Simulation summary

PET-MAD-S 1.6 (machine-learned potential) predicts that monoclinic In₂GaAsSb₂ (space group Pm, no. 6) has a GH of 24.10 GPa, a polycrystalline Young's modulus (Hill) of 61.94 GPa, a Poisson's ratio (Hill) of 0.285, a theoretical Vickers hardness (Hv, empirical model) of 3.639 GPa, a longitudinal acoustic velocity (polycrystalline average) of 3.793 km/s and a S-wave velocity of the polycrystalline material of 2.080 km/s.

r2SCAN+rVV10 predicts that PbGe2C (space group P3m1) has a N(E) within ~0.2 eV of EF of 0.457 states/eV per atom and a ⟨vF⟩ of 6.689 10⁵ m/s.

PBEsol gives Sc12MnCoTe4 (space group P-62m) (+0.75% biaxial strain in the (0001) plane) a lattice strain perpendicular to the (0001) planes of -0.591 %.

PET-OMat-S (machine-learned potential) gives monoclinic vanadium(V) sulfide (V₂S₅) (space group P2/m, no. 10) (at 1.5 GPa) a ΔH relative to I4/mmm of -141.6 meV atom⁻¹.

r2SCAN+SOC predicts that Ti12In2TlSn (space group P-6m2) (+1.5% uniaxial strain along [0001]) (remark: doubtful: it includes the strain energy of another functional's geometry) has a strain energy of -0.004 meV atom⁻¹.

GFN1-xTB (tight binding) gives monoclinic Ti₃NbO₈ (space group P2/m, no. 10) (-3% biaxial strain in the (100) plane) a volume of 9 Å^3/atom.

PET-OMat-S (machine-learned potential) gives TaW6Mo (space group R-3m) a lowest optical-branch frequency at the BZ center (negative for an imaginary mode) of 121.5 cm-1.

r2SCAN+rVV10 gives paraelectric antimony sulphoiodide (+2.4% uniaxial strain along [010], other dimensions held) (remark: doubtful) a hole eff. mass (directional harmonic avg.) of 0.576 m0.

PBE+D3(BJ) gives a sheet of HgSbSeS₂ a theoretical band gap of 1.1 eV.

RPBE gives triclinic Ge₅Si₇ (space group P1, no. 1) (on the lattice of Sn5Si7) (remark: doubtful: so small a gap may close between the k-points) a theoretical band gap of 0.1 eV.

PET-MAD-S 1.6 (machine-learned potential) predicts that In2PAs (space group I-42d) (+1% uniaxial strain along [001]) has a strain energy of 0.556 meV atom⁻¹ and a uniaxial tensile stress (negative in compression) of 0.564 GPa.

r²SCAN gives rhombohedral Ru₂N (space group R3̄m, no. 166) (+5.4% shear strain between [0001] and [1-100]) a N(E) within ~0.2 eV of EF of 1.032 states/eV per atom, a ⟨vF⟩ of 4.344 10⁵ m/s, a strain energy of 4.383 meV atom⁻¹ and a shearing stress of 2.191 GPa.